Calculated properties

| compound | space group | case | method | remark | result |
|---|---|---|---|---|---|
| triclinic ordered Sn1.5Ge1.5Cl8 | P1 | - | r2SCAN+rVV10 | - | volume 26.0 Å³/atom |
| orthorhombic PdNi3B2 | Fmm2 | (110) slab, d_slab = 3.7 Å | SCAN+rVV10 | doubtful: the cells may differ in a second way, such as a distortion that only some of them made, so their differences needn't come from the stated change | density of states within about 0.2 eV of the Fermi level 0.666 states/eV per atom |
| hexagonal Ti2Nb3Ge3 | P63/mcm | point defect Zr_Ti, site fraction 1/8 | hybrid DFT (HSE06) | - | density of states within about 0.4 eV of the Fermi level 0.667 states/eV per atom |
| Tl2HgGeTe4 | I-42m | (100) surface, 8.3 Å film | MACE-MPA-0 (machine-learned potential) | - | surface energy 0.07 J/m2 |
| cubic Fe2Rh6B | Fm-3m | (111) slab, d_slab = 8.9 Å | PET-OMat-S (machine-learned potential) | - | surface energy 1.95 J/m2 |
| monoclinic Co3Tl2O8 | C2/m | - | DFT (r2SCAN) | - | volume 11.0 Å³/atom |
| monoclinic CsHF2 | C2/m | - | WC | - | electron effective mass 0.54 m_e |
| monoclinic Ti4Al7Ge | C2 | widely separated impurity pair | vdW-DF3-opt1 | - | density of states within about 0.4 eV of the Fermi level 0.503 states/eV per atom |
| tetragonal La5AlSe8 | I-4 | point defect P_Se (site 1 of 2), site fraction 1/16 | DFT-PBEsol | - | lattice constant a 8.924 Å; lattice constant c 8.943 Å; mean distance from the doped site to its 9 nearest neighbours 3.099 Å; change in volume per atom -0.595 % |
| tetragonal Sc4Rh8TlInAl2 | I4/mmm | - | PET-OMAD-S (machine-learned potential) | - | transverse speed of sound in a polycrystal 2.839 km/s; elastic Debye temperature 379.4 K |
| NbW3Te8 | - | freestanding sheet | DFT-PBEsol | doubtful: the cell and its end members may not have kept one structure | energy of mixing from WTe2 and NbTe2 as such sheets 0.020 meV/atom |
| TiTa5Ge3 | R3 | - | PET-OMat-S (machine-learned potential) | - | formation energy 0.04 eV/atom |
| cubic Pd2AgZn | Fm-3m | - | HISS | - | density of states within about 0.4 eV of the Fermi level 0.167 states/eV per atom |
| cubic Rb2RuI6 | Fm-3m | - | DFT (r2SCAN) | - | largest spin moment on one atom 1.469 μB |
| trigonal MgCdZnSe3 | P3m1 | point defect I_Se (next to 1 Cd and 3 Mg), site fraction 1/12 | DFT-PBEsol | - | substitution energy 1.42 eV |
| tetragonal Y2ScGa9 | P4/mmm | point defect Ti_Y, site fraction 1/4 | DFT (r2SCAN) | doubtful | substitution energy 1.06 eV |
| rhombohedral Sb2SSe2 | R3m | freestanding sheet, 3-layer slab | HSE03 | doubtful | ionization potential 6.02 eV |
| triclinic Y3GaSe4S2 | P1 | - | MACE-MPA-0 (machine-learned potential) | - | volume 25.4 Å³/atom |
| monoclinic InAl3As3Sb | C2 | neutral point defect V_As (next to 2 Al and 2 In), supercell size: 48 atoms | DFT (r2SCAN) | - | mean outward shift of the defect site's first shell of neighbours -0.271 Å; largest shift of a host atom 0.494 Å |
| orthorhombic Ti6TaIn5 | Cmmm | (010) slab, d_slab = 19.7 Å | OFR2 | - | work function 4.26 eV |
| tetragonal W2Ag2CuAl3 | P4mm | vanadium on the W site (next to 4 Ag, 4 Al and 4 Cu), site fraction 1/8 | DFT (r2SCAN) | - | density of states within about 0.4 eV of the Fermi level 0.533 states/eV per atom; spin polarisation near the Fermi level 0.12 %; net spin moment of the cell 2.382 μB; largest spin moment on one atom 2.440 μB |
| MgLaRu | P-62m | (10-10) surface, 18.8 Å film | DFT (r2SCAN) | - | mean distance to the nearest neighbour 2.662 Å; distance between the film's outermost nuclei 18.19 Å; shortest distance between two atoms 2.284 Å |
| Mn5Fe7Co2Ge2 | Pm | - | hybrid DFT (HSE06) | - | density of states within about 0.4 eV of the Fermi level 0.302 states/eV per atom; spin polarisation near the Fermi level -15.39 %; largest spin moment on one atom 3.859 μB |
| rhombohedral Mg3Ag2Al7 | R-3m | point defect Ge_Al (7-fold site), site fraction 1/28 | SevenNet-0 (machine-learned potential) | - | substitution energy 0.22 eV |